Calculated properties

Task: estimate the r2SCAN+rVV10 with HSE06 band edges result for 1L-MoS2 in contact with Ta2Se (remark: this method failed a lab check: a barrier's change between two contacts, against spectra).
Answer: n-type Schottky barrier 0.167 eV and p-type Schottky barrier 1.911 eV